{"formula": "MgHBr", "sg": "Pbca", "xc": "r²SCAN+rVV10", "electron effective mass [electron masses]": 0.55}
{"formula": "AgPdF4", "sg": "C2/m", "xc": "r2SCAN", "electron effective mass [electron masses]": 2.10}
{"formula": "KLiFeBr5", "sg": "C2/c", "xc": "r²SCAN+U+rVV10", "electron effective mass [electron masses]": 41.00}
{"formula": "Pb2HgF6", "sg": "Immm", "xc": "r2SCAN", "electron effective mass [electron masses]": 1.30}
{"formula": "AgMg2InS4", "sg": "Cm", "xc": "r2SCAN", "electron effective mass [electron masses]": 0.25}
{"formula": "FePS", "sg": "P2_1/c", "xc": "r2SCAN", "electron effective mass [electron masses]": 2.00}
{"formula": "Be3(PO4)2 (beryllium orthophosphate)", "sg": "C2/c", "xc": "r2SCAN", "electron effective mass [electron masses]": 0.54}
{"formula": "(NH4)2Cd3(SO4)3(OH)2·2H2O", "sg": "Cmc2_1", "xc": "r²SCAN+rVV10", "electron effective mass [electron masses]": 0.55}
{"formula": "Rb3Mn2H9", "sg": "R-3c", "xc": "r2SCAN", "electron effective mass [electron masses]": 13.00}
{"formula": "Sr2AgBr5", "sg": "C2/c", "xc": "r²SCAN+rVV10", "electron effective mass [electron masses]": 0.36}
{"formula": "ScGaO3", "sg": "P6_3/mmc", "xc": "r2SCAN", "electron effective mass [electron masses]": 0.41}
{"formula": "CsCo2InCl8", "sg": "R-3", "xc": "r²SCAN+U+rVV10", "electron effective mass [electron masses]": 3.30}